Computed values

formula	symmetry	system	theory	mean electron mass [electron masses]
BaCaHf2O6	I-42m	on the lattice of SrCaHf2O6	optB86b-vdW	0.85